First-principles data

Crystal & Space group & System & Functional & Remark & Result \\
\hline
ReVTe$_4$ & - & 2D slab & DFT (LDA) & - & IP 4.9 eV \\
monoclinic ordered Hf$_{0.5}$Zr$_{0.25}$Ti$_{0.25}$S$_{0.5}$Se$_{1.5}$ & Cm & (100) in-plane biaxial strain of +0.75% & r²SCAN+D3(BJ) & - & energy difference ΔE with respect to the unstrained lattice 1.116 meV per atom; average in-plane stress (tensile positive) 1.118 GPa \\
Zn2SnGeN4 & Pc & +1% uniaxial strain along [100] & DFT (LDA) & - & theoretical band-gap energy 1.0 eV \\
trigonal Mo$_3$Zr$_3$C$_2$N$_4$ & P-3m1 & - & PET-MAD-S 1.6 (machine-learned potential) & without LO-TO splitting & highest Γ-point phonon frequency 642 cm-1 \\
L12 Pt$_3$Y & Pm-3m & - & PW91 & - & single-crystal elastic constant C44 87.22 GPa; ν (Hill average) 0.317; polycrystalline P-wave velocity 4.066 km/s; v$_t$ (polycrystal) 2.106 km/s; elastic Debye temperature θ$_D$ 270.2 K \\
cubic strontium titanium trioxide & - & uniaxial strain ε = -1% along [110] & DFT-PBEsol & - & energy difference ΔE with respect to the unstrained lattice 1.143 meV per atom; uniaxial stress σ (positive in tension) -2.924 GPa \\
orthorhombic ordered Hf$_{0.75}$Zr$_{0.25}$N & Imm2 & uniaxial strain ε = -1% along [010] & PET-OMat-S (machine-learned potential) & - & mean atomic volume 12 Å³/atom \\
orthorhombic MoTi & Cmmm & - & WC & - & DOS(E$_F$) 1.195 states/eV per atom; mean Fermi speed 4.408 10⁵ m/s \\